When AlTi2N (R3m) is calculated with PBEsol, the volume is 12.9 Å³ per atom.
We ran r²SCAN on ZnNiLa2 (Amm2) (biaxially strained by +1.5% in the (001) plane) and found that its volume is 25.8 Å³ per atom.